Calculations on the (100) surface plane of Ga4AlP5 (Imm2, #44) (7.8 Å thick) with DFT-PBE yield a calculated band gap of 1.36 eV.
With PET-MAD-S 1.6 (machine-learned potential), we obtain for the (100) surface plane of CuH2 (P42/mnm, #136) (8.3 Å thick) a surface energy γ of 0.30 J/m^2.